PET-OMAD-S (machine-learned potential) run on Hf2O3 (C2/m), -0.75% uniaxial strain along [010] finished: energy relative to the unstrained cell = 0.523 meV/atom, uniaxial stress, positive in tension = -1.740 GPa